Computed values

At the optB88-vdW level, RhGe4 [P3121] (remark: doubtful: it includes the strain energy of another functional's geometry) shows a heat of formation of -0.10 eV atom⁻¹.